Simulation summary

r2SCAN+rVV10 gives CoSi2 (111)/Al5C3N (0001) (remark: this method failed a lab check: work of separation) an interfacial work of separation of 1.12 J m⁻².
r2SCAN+rVV10 gives ZnSe (100)/CaZrO3 (010), fit 3 an interfacial work of separation of 1.16 J m⁻², a minimum distance across the interface d_min of 1.93 Å and an interfacial dipole of 0.744 eV.
r2SCAN+rVV10 with HSE06 band edges predicts that KPrS2 (0001)/Bi2Te2Se (0001) (remark: 4f levels left out) has a ΔEv (KPrS2 relative to Bi2Te2Se) of 0.749 eV and a ΔEc (KPrS2 relative to Bi2Te2Se) of 3.53 eV.
r²SCAN predicts that a film of Mg on InP (110) has a γ_int of -0.492 J m⁻².
r2SCAN+rVV10 with HSE06 band edges predicts that the LaScO3 (100)–Mo (110) interface has an n-SBH of 1.61 eV.
r2SCAN+rVV10 gives the CaWO4 (112)–Os (0001) interface a separation between the metal and substrate slabs of 1.92 Å.
r2SCAN+rVV10 with HSE06 band edges predicts that BeSe (110)/Ge (100), fit 3 has a ΔEv (BeSe relative to Ge) of -2.03 eV and a ΔEc (BeSe relative to Ge) of 0.632 eV.
r2SCAN+rVV10 predicts that Be (0001)/SiC2N4 (111) has a minimum distance across the interface d_min of 1.76 Å and an interfacial dipole of 1.13 eV.